Simulation summary

Compound & Space group & Case & Method & Remark & Transverse orbital magnetoresistance Δρ/ρ (averaged over three axes, with field times mean free path at 100 T nm) [%] & Transverse orbital magnetoresistance Δρ/ρ (averaged over three axes, with field times mean free path at 1000 T nm) [%] & Longitudinal orbital magnetoresistance Δρ/ρ (averaged over three axes, with field times mean free path at 100 T nm) [%] & Longitudinal orbital magnetoresistance Δρ/ρ (averaged over three axes, with field times mean free path at 1000 T nm) [%] \\
\hline
V3Zn2N & P4132 & r2SCAN structure & PBEsol + Boltzmann transport with a constant mean free path & not checked against measurements & 3.5 & 99 & 2.1 & 34 \\
Ca$_6$Ag$_{16}$N (calcium silver nitride) & Im-3m & geometry optimized at the r²SCAN level & PBEsol + Boltzmann transport with a constant mean free path & not checked against measurements & 9.4 & 130 & 6.5 & 60 \\